First-principles data

When an O atom (bonded to 1 In, 1 Ga and 1 Zn; 3.73 Å from the defect) at an O vacancy (charge +2; the missing O was bonded to 1 Ga and 2 Zn; nearest metals Zn at 2.0 Å, Zn at 2.0 Å, Ga at 2.6 Å, Ga at 2.9 Å and In at 3.7 Å) in non-crystalline InGaZnO4 is calculated with DFT-r2SCAN (remark: such values missed their lab check; a learned potential made the glass; includes a lasting rearrangement of the glass), the quadrupole coupling C_Q of ¹⁷O is 5.09 MHz and the field-gradient asymmetry η is 0.06.